compound  space group  functional  mean atomic volume [Å³/atom]
Re3Pt12Cu  P4/mmm  PBEsol  14.7